PBE+U predicts that the (110) surface of Mn₂V₂O₇ (manganese pyrovanadate) (C2/m) (10.0 Å thin film) (remark: doubtful: it includes the strain energy of another functional's geometry) has a γ_surf of 0.4 J m⁻².

DFT-PBE gives a neutral missing O atom (site 1 of 2) in Al2 Ca1 O6 Sr1 (P4/mmm) (calculated in a cell of 30 atoms) a mean outward NN displacement Δr around the defect of 0.133 Å and a maximum host-atom displacement of 0.228 Å.

DFT-PBEsol predicts that P substituting for Si in C3 Ge1 Si4 (P-43m) (1/32 substitution) has a DOS near E_F (about ±0.4 eV) of 0.075 states/eV per atom.

r2SCAN+D3(BJ) gives a neutral As self-interstitial in As1 Mg1 Na1 (P4/nmm) (calculated in a cell of 48 atoms) a calculated largest E_g near the Fermi energy of 0.450 eV and a calculated gap between the highest occupied and lowest unoccupied levels of 0.450 eV.

DFT-PBE predicts that the (100) surface of ZnSnO₃ (zinc metastannate) (C2/m) (10.4 Å thin film) has a γ_surf of 0.9 J m⁻².

DFT-PBEsol gives O substituting for N (next to 1 Al and 3 In) in InAlN2 (R3m) (1 in 14) a cell length a of 3.295 Å, a c lattice constant of 16.52 Å, a mean dopant–neighbour distance over the 4 closest atoms of 2.090 Å and a ΔV/V (per-atom volumes) of 0.383 %.

DFT-PBEsol gives the In1 Nb1 Ni2(110) surface (P4/mmm) (8.9 Å thin film) a work function φ of 4.3 eV.

MS2 gives the (100) surface of Bi₂Se₃ (bismuth selenide) (Pnma) (11.7 Å thin film) a calculated smallest direct gap of 1.218 eV. Experiment gives bulk Bi2Se3 (tetradymite, R-3m) a band gap of 0.27 eV (298 K).